CaMg5La2 (I4/mmm), (100) surface, 9.9 Å film by r2SCAN (remark: doubtful: the cells may differ in a second way, such as a distortion that only some of them made, so their differences needn't come from the stated change) => electronic density of states near the Fermi level (within about 0.2 eV) 1.023 states/eV per atom
CoNbTa (110) surface (No. 69), 8.5 Å slab by r2SCAN+rVV10 => calculated bandgap energy 0.00 eV
PtMn3 (111) surface (No. 221), 6.2 Å slab by PBEsol (remark: doubtful) => E_surf 2.48 J m⁻²
Y2GeAs (001) surface (No. 63), 4.0 Å slab by r2SCAN => E_surf 1.14 J m⁻²
Ni7Zn3 (C2/m) by r2SCAN (remark: doubtful) => V/N 11.1 A^3/atom
Al3FeMn2 (No. 123) by r2SCAN => unit cell dimension a 2.827 Å, lattice constant c 9.744 Å
Rh5TiSc2B2 (No. 127), selenium dopant on a boron site (SeB), substituted fraction x = 1/8 by r2SCAN => unit cell dimension a 9.256 Å, lattice constant c 3.208 Å, mean distance between the dopant and its 6 nearest neighbours 2.434 Å, volumetric strain based on volume per atom 2.641 %
Ga2AgPtSr (100) surface (No. 129), 6.6 Å slab by r2SCAN-L (remark: doubtful) => electronic density of states near the Fermi level (within about 0.2 eV) 0.481 states/eV per atom
W4Ti4C5 (No. 160), oxygen dopant on a carbon site (OC) (site 2 of 3), substituted fraction x = 1/10 by r2SCAN+D3(BJ) => electronic density of states near the Fermi level (within about 0.4 eV) 0.474 states/eV per atom
KCNS, (010) film, about 13 Å thick, with Te for the outermost S by HSE06@PBE => CBM depth below vacuum 1.47 eV
Cr2Ti2C3 (10-11) surface (No. 166), 5.1 Å slab by PBEsol => E_surf 3.22 J m⁻²
Ni3PtFeMn (No. 99) by MACE-MPA-0 (machine-learned potential) => G_Hill 74.98 GPa, VRH-averaged elastic modulus E 196.2 GPa, C11 279.6 GPa, C12 60.62 GPa, C13 156.6 GPa, C33 250.3 GPa
Hf5S6Se2Te2 (Cm), neutral S vacancy (site 3 of 6), 30-atom cell by r2SCAN+D3(BJ) => average nearest-neighbor outward relaxation at the defect site 0.346 Å, largest displacement of a host atom 0.376 Å
Zn2BaSb2 (100) surface (No. 129), 12.6 Å slab by LDA => WF 3.93 eV
CdSrH4F8 (No. 22) by HSE06 => absorption edge at α = 10 μm⁻¹ 8.843 eV, reflectivity at 589 nm 2.397 %, index of refraction n for 589 nm light 1.366, k at 589 nm 0.000, index of refraction n for 193 nm light 1.431, k at 193 nm 0.000
Bi2La7SbN2 (No. 139), silicon dopant on a bismuth site (SiBi), substituted fraction x = 1/4 by r2SCAN => electronic density of states near the Fermi level (within about 0.4 eV) 0.710 states/eV per atom
Sr6S5Se (No. 12) by BEEF-vdW (remark: doubtful) => conduction-band effective mass 0.43 m_0
HgCd2Mg2Te5 (100) surface (No. 44), 4.6 Å slab by WC => calculated smallest direct gap 2.281 eV
IrAgBi2O8 (P2/m), neutral Ir-on-Bi antisite, 24-atom cell by PBEsol => electronic density of states near the Fermi level (within about 0.4 eV) 0.527 states/eV per atom
Ga4Ni3RuY2 (No. 115), aluminum dopant on a gallium site (AlGa) (site 2 of 3), substituted fraction x = 1/16 by HSE06 => electronic density of states near the Fermi level (within about 0.4 eV) 0.409 states/eV per atom
SnSiO4 (Cmmm) by PBEsol+D3 => calculated largest eigenvalue gap in the neighborhood of the Fermi level 2.002 eV, calculated HOMO-LUMO energy gap ΔE_HL 2.002 eV
Mg3Y2Ge2 (No. 2) by PBEsol => V/N 22.1 A^3/atom
NbMoAlC (P63mc), Ti substituting for Mo, 1 in 8 by r2SCAN+rVV10 => electronic density of states near the Fermi level (within about 0.4 eV) 0.405 states/eV per atom
NiPuC2 (010) surface (No. 38), 6.8 Å slab by PBEsol => calculated bandgap energy 0.00 eV